Computed values

crystal, space group, system, theory, surface energy [J/m2]
Be3Zn3S4Se2, Cm, "(010) slab, 11.2-Å-thick slab", DFT (PBE), 0.39